| Compound | System | Method | Remark | Result |
|---|---|---|---|---|
| reaction in which peracetic acid oxidizes the Si–Ge bond of the SiGe model cluster Si(GeH₃)₂(OH)–GeH₃ in water | 3 additional explicit water molecules, 1 M etchant, single-step oxidation, alternative to the lowest pathway found | LC-ωPBE-D3(BJ)/SMD//B3LYP-D4 | this method missed its lab check; ωB97M-V's barriers for Ge and SiGe are far above those from measured etch rates | activation free energy at 25 °C (largest rise from the reactants or any earlier minimum) 119.6 kJ/mol |
| aqueous cleavage of the Si-O bond of Si(OH)-O at a corner of the prism Si6O9, on the edge between its two triangles, whose other corners bear H (a cluster model of SiO2) by F⁻ | 3 additional explicit water molecules, 1 M etchant, associative mechanism | PBE0-D3(BJ)/SMD//B3LYP-D4 | this method missed its lab check | activation free energy at 25 °C (largest rise from the reactants or any earlier minimum) 63.4 kJ/mol; log10(k_Eyring/s⁻¹) per bond at 25 °C with 1 mol/L etchant 1.7 |
| Si–C bond-breaking reaction of Si(CH₂SiH₃)₂(OH)-CH₂SiH₃ (a cluster modeling SiC or SiCO) with OH⁻ in water | 3 additional explicit water molecules, 1 M etchant, associative mechanism | LC-ωPBE-D3(BJ)/SMD//B3LYP-D4 | this method missed its lab check | activation free energy at 25 °C (largest rise from the reactants or any earlier minimum) 134.2 kJ/mol; log10(k_Eyring/s⁻¹) per bond at 25 °C with 1 mol/L etchant -10.7 |
| aqueous cleavage of the Si-N bond of Si(OH)3-N(SiH3)2 (a cluster model of silicon nitride) by HO2⁻ (keeping its O-O bond) | 3 additional explicit water molecules, 1 M etchant, associative mechanism | ωB97M-V/C-PCM//B3LYP-D4 | this method missed its lab check; ωB97M-V's Si-N barriers are far below those from measured etch rates | activation free energy at 25 °C (largest rise from the reactants or any earlier minimum) 69.0 kJ/mol; log10(k_Eyring/s⁻¹) per bond at 25 °C with 1 mol/L etchant 0.7 |
| Si–Ge bond cleavage in SiF₃-GeH₃ (a cluster model of SiGe) by OH⁻ in aqueous solution | 3 additional explicit water molecules, 1 M etchant, associative mechanism | ωB97M-V/C-PCM//B3LYP-D4 | this method missed its lab check; ωB97M-V's barriers for Ge and SiGe are far above those from measured etch rates | activation free energy at 25 °C (largest rise from the reactants or any earlier minimum) 45.7 kJ/mol; log10(k_Eyring/s⁻¹) per bond at 25 °C with 1 mol/L etchant 4.8 |
| aqueous reaction between the F⁻ anion and Si(OH)₃-CH₂SiH₃ (a cluster analogue of SiC or SiCO) that breaks the Si–C linkage | 6 additional explicit water molecules, 1 M etchant, associative mechanism | PBE0-D3(BJ)/SMD//B3LYP-D4 | this method missed its lab check | activation free energy at 25 °C (largest rise from the reactants or any earlier minimum) 133.5 kJ/mol; log10(k_Eyring/s⁻¹) per bond at 25 °C with 1 mol/L etchant -10.6 |
| HF₂⁻-mediated Si–O bond scission in aqueous Si(CH₃)₃-OSi(OH)₃ (a molecular model of a silylated oxide or low-dielectric-constant film) | 3 additional explicit water molecules, 1 M etchant, associative mechanism | PBE0-D3(BJ)/SMD//B3LYP-D4 | this method missed its lab check | activation free energy at 25 °C (largest rise from the reactants or any earlier minimum) 91.0 kJ/mol; log10(k_Eyring/s⁻¹) per bond at 25 °C with 1 mol/L etchant -3.2 |
| aqueous cleavage of the Si-O bond of Si(OH)-O at a bridgehead of the cage Si(OSiH2O)3SiH (a cluster model of SiO2) by acid hydrolysis with H3O⁺ | 3 extra explicit H2O, [etchant] = 1 M, associative alternative to the lowest pathway found | r²SCAN-D4/SMD//B3LYP-D4 | this method missed its lab check; probably too high, as the hydronium must stay beside the bond | activation free energy at 25 °C (largest rise from the reactants or any earlier minimum) 93.0 kJ/mol |
| the aqueous cleavage of the Ge-F bond of Ge(OH)3-F by OH⁻ | 3 further explicit waters, etchant at 1 mol/L, associative path | LC-ωPBE-D3(BJ)/SMD//B3LYP-D4 | this method missed its lab check | activation free energy at 25 °C (largest rise from the reactants or any earlier minimum) 26.6 kJ/mol; log10(k_Eyring/s⁻¹) per bond at 25 °C with 1 mol/L etchant 8.1 |
| aqueous-phase Si–Si bond scission by water (aided by H₃PO₄) in the Si(SiH₃)₂(OH)-SiH₃ cluster model of Si | 3 more waters included explicitly, 1 mol dm⁻³ etchant, proceeds directly with no adduct | ωB97M-V/SMD//B3LYP-D4 | this method missed its lab check | activation free energy at 25 °C (largest rise from the reactants or any earlier minimum) 124.7 kJ/mol; log10(k_Eyring/s⁻¹) per bond at 25 °C with 1 mol/L etchant -9.0; common logarithm of the per-bond second-order rate constant k2 in L mol⁻¹ s⁻¹ (Eyring theory, 25 °C, infinite dilution) -9.0 |
| Si–O bond cleavage in Si(OH)₂F-OSi(OH)₃ (SiO₂ cluster model) by two HF molecules in aqueous solution | associative route in 1 M pre-associated etchant with 3 extra explicit solvent waters, an alternative to the lowest-lying route located | PBE0-D3(BJ)/SMD//B3LYP-D4 | this method missed its lab check | activation free energy at 25 °C (largest rise from the reactants or any earlier minimum) 48.6 kJ/mol |
| the aqueous cleavage of the Ga-N bond of Ga(OH)2(H2O)-NHGa(OH)2(H2O) (a cluster model of GaN) by OH⁻ | 3 further explicit waters, etchant at 1 mol/L, hydrolysis | ωB97M-V/SMD//B3LYP-D4 | this method missed its lab check; the metal has fewer neighbors than in many solids, so may react far more easily than its film; the metal may hold too few waters; ωB97M-V's barriers on metals are below measured ones; forms with a further bridge, which can be much lower, were left out | activation free energy at 25 °C (largest rise from the reactants or any earlier minimum) 63.2 kJ/mol; log10(k_Eyring/s⁻¹) per bond at 25 °C with 1 mol/L etchant 1.7 |
| aqueous scission of the silicon–oxygen bond in Si(OH)₂F-OSi(OH)₃ (a molecular model for SiO₂) by H₃PO₄ in the presence of H₃O⁺ | associative route in 1 M pre-associated etchant with 3 extra explicit solvent waters, an alternative to the lowest-lying route located | LC-ωPBE-D3(BJ)/SMD//B3LYP-D4 | this method missed its lab check | activation free energy at 25 °C (largest rise from the reactants or any earlier minimum) 51.8 kJ/mol |
| neutral hydrolysis of the Si–C bond of the SiC or SiCO model cluster Si(OH)₃-CH₂CH₂SiH₃ in water | direct reaction in pure water with 3 more waters included explicitly, no intermediate adduct | ωB97M-V/C-PCM//B3LYP-D4 | this method missed its lab check | activation free energy at 25 °C (largest rise from the reactants or any earlier minimum) 207.4 kJ/mol; log₁₀(k_TST/s⁻¹) per bond (pure H₂O, 25 °C) -23.6 |
| Si–H oxidation reaction of SiH₂F-H with the HO₂⁻ ion in aqueous solution | 1 M etchant, +3 explicit H2O, multi-step oxidation | PBE0-D3(BJ)/SMD//B3LYP-D4 | this method missed its lab check | activation free energy at 25 °C (largest rise from the reactants or any earlier minimum) 54.8 kJ/mol; log10(k_Eyring/s⁻¹) per bond at 25 °C with 1 mol/L etchant 3.2 |
| aqueous-phase reaction of HF₂⁻ and NH₄⁺ with the silicon cluster model SiH(SiH₃)₂-SiH₃ that breaks the Si–Si bond | 1 M pre-complexed etchant, +3 explicit H2O, associative route | PBE0-D3(BJ)/SMD//B3LYP-D4 | this method missed its lab check | activation free energy at 25 °C (largest rise from the reactants or any earlier minimum) 127.6 kJ/mol; log10(k_Eyring/s⁻¹) per bond at 25 °C with 1 mol/L pre-associated etchant -9.6 |
| aqueous oxidation of the Si-Si bond of SiF-Si across the dimer of a nine-atom cage cut from Si(100) and capped with H (a cluster model of silicon) by H2O2 | 1 M etchant, +3 explicit H2O, multi-step oxidation | ωB97M-V/C-PCM//B3LYP-D4 | this method missed its lab check | activation free energy at 25 °C (largest rise from the reactants or any earlier minimum) 96.9 kJ/mol; log10(k_Eyring/s⁻¹) per bond at 25 °C with 1 mol/L etchant -4.2 |
| the aqueous cleavage of the Ge-Si bond of Ge(SiH3)(OH)2-SiH3 (a cluster model of SiGe) by F⁻ | 2 further explicit waters, etchant at 1 mol/L, an alternative to the lowest path found, direct path with no adduct | PBE0-D3(BJ)/SMD//B3LYP-D4 | this method missed its lab check; rough, as a constrained structure stands in for a saddle; ωB97M-V's barriers for Ge and SiGe are far above those from measured etch rates | activation free energy at 25 °C (largest rise from the reactants or any earlier minimum) 107.8 kJ/mol |
| the aqueous cleavage of the Si-N bond of Si(NH2)3-NHSiH3 (a cluster model of silicon nitride) by HO2⁻ (keeping its O-O bond) | 3 further explicit waters, etchant at 1 mol/L, associative path | r²SCAN-D4/SMD//B3LYP-D4 | this method missed its lab check; ωB97M-V's Si-N barriers are far below those from measured etch rates | activation free energy at 25 °C (largest rise from the reactants or any earlier minimum) 47.8 kJ/mol; log10(k_Eyring/s⁻¹) per bond at 25 °C with 1 mol/L etchant 4.4 |
| the aqueous cleavage of the Al-O bond of Al(OH)2(H2O)-OAl(OH)2(H2O) (a cluster model of Al2O3) by acid hydrolysis with H3O⁺ | 3 further explicit waters, etchant at 1 mol/L, hydrolysis | PBE0-D3(BJ)/SMD//B3LYP-D4 | this method missed its lab check; the metal has fewer neighbors than in many solids, so may react far more easily than its film; the metal may hold too few waters; ωB97M-V's barriers on metals are below measured ones; forms with a further bridge, which can be much lower, were left out | activation free energy at 25 °C (largest rise from the reactants or any earlier minimum) 49.9 kJ/mol; log10(k_Eyring/s⁻¹) per bond at 25 °C with 1 mol/L etchant 4.0 |
| the aqueous cleavage of the Si-O bond of Si(OSiH3)2(OH)-OSiH3 (a cluster model of SiO2) by water (helped by F⁻) | 3 further explicit waters, etchant at 1 mol/L, an alternative to the lowest path found, associative path | PBE0-D3(BJ)/SMD//B3LYP-D4 | this method missed its lab check | activation free energy at 25 °C (largest rise from the reactants or any earlier minimum) 80.4 kJ/mol |
| Si-O cleavage by aqueous OH⁻ etchant in a SiF₃-OB(OH)₂ cluster model of BSG (borosilicate glass) | 3 extra explicit H2O, [etchant] = 1 M, associative alternative to the lowest pathway found | r²SCAN-D4/SMD//B3LYP-D4 | this method missed its lab check | activation free energy at 25 °C (largest rise from the reactants or any earlier minimum) 49.6 kJ/mol |
| Si–H bond scission by F⁻(aq) in the silicon model cluster Si(SiH₃)F₂–H | 3 additional explicit water molecules, 1 M etchant, associative mechanism | r²SCAN-D4/SMD//B3LYP-D4 | this method missed its lab check | overall free-energy barrier ΔG‡ (25 °C, largest climb from the reactants or any earlier minimum, even an off-pathway one) 86.7 kJ/mol; log10(k_Eyring/s⁻¹) per bond at 25 °C with 1 mol/L etchant -2.4 |
| aqueous cleavage of the Si-O bond of SiF2-O in the ring SiF2O(SiH2O)3 (a cluster model of SiO2) by HF | 3 extra explicit H2O, [etchant] = 1 M, associative alternative to the lowest pathway found | r²SCAN-D4/SMD//B3LYP-D4 | this method missed its lab check | activation free energy at 25 °C (largest rise from the reactants or any earlier minimum) 43.1 kJ/mol |